Computed values

r²SCAN run on BaHf7RuO16 (P1) finished: shear elastic modulus = 81 GPa, E-modulus = 212 GPa
r²SCAN run on Fe5P4O16 (P-1, triclinic) finished: shear elastic modulus = 43 GPa, E-modulus = 113 GPa